tetragonal YCu2Ge2 [I4/mmm] by r2SCAN meta-GGA -> E_form -0.55 eV per atom